Calculated properties

optPBE-vdW gives a (0 1 0)-oriented surface of ScAgSe₂ (No. 19) (9.8 Å slab) an ionization potential of 5.9 eV.
r²SCAN gives a (1 0 0)-oriented surface of Ta₃Pd (No. 65) (6.9 Å slab) a density of electronic states g(E) within roughly 0.2 eV on either side of the Fermi level of 1.081 states/eV per atom.
HISS gives an isolated sheet of AgBrCl (No. 8) (N = 4 layers) a density of electronic states g(E) within roughly 0.2 eV on either side of the Fermi level of 0.596 states/eV per atom.
HSE gives C_O (site 1 of 2) in trirutile zinc tantalate (doped with 4.17% carbon) an a of 4.759 angstrom, a lattice parameter c of 9.237 angstrom, an average distance from the dopant site to its 3 nearest neighbors of 2.143 angstrom and a change in cell volume per atom of 1.117 %.
MACE-MPA-0 (machine-learned potential) predicts that a (10-10)-oriented surface of In₂AlAs₃ (No. 164) (6.8 Å slab) has a γ_surf of 0.3 J m-2.
r2SCAN+rVV10 predicts that a (1 0 0)-oriented surface of BaPdO₃ (No. 12) (19.5 Å slab) has a γ_surf of 0.7 J m-2.
GGA-PBEsol predicts that Al_B in Pt₃B (No. 17) (substitution level 1/8) has a density of electronic states g(E) within roughly 0.4 eV on either side of the Fermi level of 0.495 states/eV per atom.
r2SCAN+rVV10 gives H_O (4-fold site) in CaSc₂MoO₆ (No. 146) (substitution level 1/24) (remark: doubtful: it includes the strain energy of another functional's geometry) an energy of substitution of 3.8 eV.
PET-OMAD-S (machine-learned potential) predicts that WAs (Cmcm) has an atomic volume of 16 Å³ per atom.
MN15 predicts that MgCd₃Zn₂Se₆ (No. 156) has a calculated widest gap in the density of states around E_F of 2.968 eV and a calculated E_gap (HOMO-LUMO) of 2.968 eV.
DSH predicts that S_Te (site 1 of 7) in Cd₆HgTe₇ (No. 1) (substitution level 1/14) has a calculated widest gap in the density of states around E_F of 1.184 eV and a calculated E_gap (HOMO-LUMO) of 1.184 eV.
optB88-vdW gives Ag_Pd in PdAl₂ (No. 62) (substitution level 1/8) a density of electronic states g(E) within roughly 0.4 eV on either side of the Fermi level of 0.246 states/eV per atom.
r²SCAN predicts that Nb₈Ru (No. 139) has an atomic volume of 17 Å³ per atom.
GGA-PBEsol gives Au substituting for In (11-fold site) in Pt2In3 (P-3m1) (1 in 18) (remark: doubtful) an energy of substitution of 0.6 eV.
MACE-MPA-0 (machine-learned potential) gives YSc₂Hf₃Ir₆ (No. 71) an atomic volume of 18 Å³ per atom.
rVV10 gives CdSbO2F (P21/m) (remark: without LO-TO splitting) a top zone-centre optical mode of 616 cm-1.
r²SCAN gives a (1 0 0)-oriented surface of Na₂CdSnS₄ (No. 82) (12.9 Å slab) a calculated VBM–CBM gap of 2.3 eV.
LDA predicts that an isolated sheet of ScSeCl (No. 59) (N = 2 layers) has an electron affinity χ of 4.7 eV.
GGA-PBEsol gives a (0 1 0)-oriented surface of Tl₅F₃Br₂ (No. 12) (4.3 Å slab) a γ_surf of 0.1 J m-2.
HISS gives a (001)-cut slab of RbNaCdO₂ (~7 Å thick, indexed on the ordered crystal's axes, outermost Rb replaced by K) an electron affinity χ of 1.8 eV.
r²SCAN predicts that Mo_Hf (12-fold site) in Hf₅Te₄ (No. 87) (doped with 10% molybdenum) has a density of electronic states g(E) within roughly 0.4 eV on either side of the Fermi level of 0.458 states/eV per atom.
AM05 gives neutral Sn_Ir (site 2 of 3) in Ca₂Ir₄Ga₃Sn (No. 115) (30-atom simulation cell) a density of electronic states g(E) within roughly 0.4 eV on either side of the Fermi level of 0.442 states/eV per atom.
rMS-RPBEl gives neutral Pt_Sc (site 2 of 2) in Sc₃HfPt₁₂ (No. 123) (32-atom simulation cell, with respect to the elemental phases) (remark: doubtful: it includes the strain energy of another functional's geometry) a ΔE_f of 4.9 eV.
WC gives neutral V_Pb (site 2 of 4) in Pb₇HgTe₈ (No. 47) (32-atom simulation cell, with respect to the elemental phases) (remark: doubtful: it includes the strain energy of another functional's geometry) a ΔE_f of 2.2 eV.